## Pd₃Co (space group No. 123), under biaxial strain of +1% in the (001) plane
CHGNet 0.3.0 (machine-learned potential) results
mean atomic volume: 14 Å³/atom

## K2CaSn2S4 (space group C2/m)
AM05 results
mean atomic volume: 31 Å³/atom

## HfCuSn (space group P63mc), -2% uniaxial strain along [1-100]
PBEsol results
mean atomic volume: 18 Å³/atom

## GaMn (space group No. 63)
HSE06 results
mean atomic volume: 16 Å³/atom

## InBa₅ (space group No. 123)
PBEsol results
mean atomic volume: 51 Å³/atom

## AlZnTa₂ (space group No. 38), under biaxial strain of +1% in the (001) plane
HSEsol results
mean atomic volume: 16 Å³/atom

## NbZrSiC (space group No. 187)
HSE06 results
mean atomic volume: 15 Å³/atom

## TaAlSeCl4 (space group C2)
LDA results
mean atomic volume: 23 Å³/atom